DFT results

* ZrMoS4 (R3m): HSE06+D3(BJ) average DOS within approximately ±0.2 eV of the Fermi level 0.211 states/eV per atom
* MoAl (Cmcm, No. 63): AM05 average DOS within approximately ±0.2 eV of the Fermi level 0.710 states/eV per atom, average Fermi velocity 3.538 10⁵ m/s
* ordered W₀.₃₇₅Mo₀.₆₂₅ (P4/mmm, No. 123): r2SCAN (remark: doubtful) average DOS within approximately ±0.2 eV of the Fermi level 0.440 states/eV per atom
* TiNi₂ (Cmcm, No. 63), ε_[010] = -1%, uniaxial: LDA (remark: doubtful: the average over energy may be far from the value at the Fermi level itself, and can even change the other way) average DOS within approximately ±0.2 eV of the Fermi level 0.897 states/eV per atom
* NbTi3Ge2 (I4mm): vdW-DF3-opt2 average DOS within approximately ±0.2 eV of the Fermi level 0.767 states/eV per atom
* Cu₄ZnAl (C2/m, No. 12): HSE06 average DOS within approximately ±0.2 eV of the Fermi level 0.217 states/eV per atom
* CoNi₅ (Cmmm, No. 65): r2SCAN average DOS within approximately ±0.2 eV of the Fermi level 1.031 states/eV per atom, spin polarization near EF -72.56 %, maximum atom-resolved spin moment 1.988 μB
* Cu₃Ga (Fm3̄m, No. 225): PBEsol average DOS within approximately ±0.2 eV of the Fermi level 0.267 states/eV per atom, average Fermi velocity 11.77 10⁵ m/s
* BaNbCuAs₂ (I4̄m2, No. 119): r2SCAN average DOS within approximately ±0.2 eV of the Fermi level 0.663 states/eV per atom, Drude plasma energy ħω_p averaged over directions 2.800 eV, bare in-plane plasma frequency ωp,ab 3.229 eV, c-axis Drude plasma frequency 1.631 eV, (ρλ)_avg over directions 20.58 10⁻¹⁶ Ω m², ab-plane ρ × λ 15.82 10⁻¹⁶ Ω m²
* BaCu₂AlS₄ (I4̄2m, No. 121): TPSS average DOS within approximately ±0.2 eV of the Fermi level 0.487 states/eV per atom
* TaMo₃ (P2/m, No. 10): LDA average DOS within approximately ±0.2 eV of the Fermi level 0.457 states/eV per atom, average Fermi velocity 7.464 10⁵ m/s
* Mg4IrCu (I422), at 10 GPa: PBEsol average DOS within approximately ±0.2 eV of the Fermi level 0.209 states/eV per atom
* RhSn₂ (I4/mcm, No. 140), (001) biaxial strain, ε∥ = +2%, ε⊥ = 0: HISS average DOS within approximately ±0.2 eV of the Fermi level 0.279 states/eV per atom, energy difference ΔE with respect to the unstrained lattice 15.01 meV per atom, mean biaxial stress (tension positive) 5.910 GPa
* YB₂ (C2/m, No. 12), lattice fixed to that of YC₂: LDA average DOS within approximately ±0.2 eV of the Fermi level 0.352 states/eV per atom
* L12 TiIr₃ (Pm3̄m, No. 221), biaxially strained by -2% in the (111) plane: MS2 average DOS within approximately ±0.2 eV of the Fermi level 0.618 states/eV per atom, average Fermi velocity 5.074 10⁵ m/s, energy difference ΔE with respect to the unstrained lattice 29.21 meV per atom, mean biaxial stress (tension positive) -17.10 GPa
* ordered PtSe₁.₅Te₀.₅ (P3m1, No. 156), ε_[11̄00] = -2%, uniaxial: LDA average DOS within approximately ±0.2 eV of the Fermi level 0.308 states/eV per atom
* Sr₂AgHg (Amm2, No. 38): WC average DOS within approximately ±0.2 eV of the Fermi level 0.677 states/eV per atom, average Fermi velocity 4.232 10⁵ m/s
* BaAgC2 (P4/mmm): PBEsol+D3(BJ) average DOS within approximately ±0.2 eV of the Fermi level 0.959 states/eV per atom
* Ta₂W₄Ti (R3̄m, No. 166): WC average DOS within approximately ±0.2 eV of the Fermi level 0.973 states/eV per atom
* TaVC (Cm): HSE06 average DOS within approximately ±0.2 eV of the Fermi level 0.292 states/eV per atom
* In₄NSb₃ (Pmm2, No. 25): r2SCAN+SOC average DOS within approximately ±0.2 eV of the Fermi level 0.093 states/eV per atom
* WN (Pm3̄m, No. 221): rev-vdW-DF2 average DOS within approximately ±0.2 eV of the Fermi level 0.282 states/eV per atom
* TaIrRhZn (I-4m2), +0.75% uniaxial strain along [001]: HSE06 average DOS within approximately ±0.2 eV of the Fermi level 0.234 states/eV per atom, average Fermi velocity 8.624 10⁵ m/s, energy difference ΔE with respect to the unstrained lattice 0.489 meV per atom, uniaxial stress σ (positive in tension) 1.447 GPa
* Fe₅NiGa₂ (I4/mmm, No. 139), biaxially strained by -1% in the (100) plane: r2SCAN+rVV10 average DOS within approximately ±0.2 eV of the Fermi level 0.525 states/eV per atom, spin polarization near EF -59.99 %, maximum atom-resolved spin moment 2.659 μB, energy difference ΔE with respect to the unstrained lattice 2.846 meV per atom, mean biaxial stress (tension positive) -4.062 GPa
* BaNi₃ (R3̄m, No. 166), ε_[0001] = +2%, uniaxial: r2SCAN average DOS within approximately ±0.2 eV of the Fermi level 0.832 states/eV per atom, average Fermi velocity 3.133 10⁵ m/s, energy difference ΔE with respect to the unstrained lattice 2.958 meV per atom, uniaxial stress σ (positive in tension) 2.440 GPa
* CuAuSn₈ (C222, No. 21): HISS average DOS within approximately ±0.2 eV of the Fermi level 0.380 states/eV per atom
* HfRuRhGa (F4̄3m, No. 216), biaxially strained by +1.5% in the (001) plane: rev-vdW-DF2 average DOS within approximately ±0.2 eV of the Fermi level 0.111 states/eV per atom, energy difference ΔE with respect to the unstrained lattice 7.318 meV per atom, mean biaxial stress (tension positive) 5.223 GPa
* Ta2Nb2CN (Pm): BLYP average DOS within approximately ±0.2 eV of the Fermi level 0.435 states/eV per atom
* Ta₂CrMn (P4/mmm, No. 123): r2SCAN+SOC average DOS within approximately ±0.2 eV of the Fermi level 0.745 states/eV per atom
* Al2NP (P-4m2): r2SCAN (remark: doubtful: the average over energy may be far from the value at the Fermi level itself, and can even change the other way) average DOS within approximately ±0.2 eV of the Fermi level 0.088 states/eV per atom
* TiNb4 (C2/m): WC average DOS within approximately ±0.2 eV of the Fermi level 1.508 states/eV per atom
* YPdAg₄ (F4̄3m, No. 216): r2SCAN+SOC average DOS within approximately ±0.2 eV of the Fermi level 0.626 states/eV per atom